PBEsol on HSE06 geometries predicts that Sb_{N} in wurtzite gallium(III) nitride (P6_3mc, #186) (charge +2, spin 1, about C1 symmetry, nucleus: Ga with 3 N at 1.89 to 1.90 Å and 1 Sb at 2.51 Å, 2.51 Å from the atom with the most spin) (remark: the ground state is unsure) has a quadrupole coupling eQVzz/h of ⁶⁹Ga of 53.8 MHz and a net spin on the atom (in its Voronoi cell) of 0.094 electrons.

PBEsol on HSE06 geometries gives a nearest-neighbor Al_{Zn}–V_{Zn} pair in indium gallium zinc oxide (P2/m, #10) (Ga and Zn ordered in rows, charge 0, spin 1/2, about C1 symmetry, nucleus: Ga with 4 O at 1.87 to 1.88 Å, 2.36 Å from the atom with the most spin) (remark: this charge is never the stable one) a quadrupole coupling eQVzz/h of ⁶⁹Ga of -9.27 MHz and a net spin on the atom (in its Voronoi cell) of -0.004 electrons.

PBEsol on HSE06 geometries predicts that Mg on Ga's site in beta-Ga2O3 (C2/m) (charge 0, spin 1/2, on the Ga site with 6 O at a mean 2.00 Å, about C1 symmetry, nucleus: Ga with 4 O at 1.81 to 1.92 Å, 1.92 Å from the atom with the most spin) has a quadrupole coupling eQVzz/h of ⁶⁹Ga of 25.1 MHz and a net spin on the atom (in its Voronoi cell) of -0.003 electrons.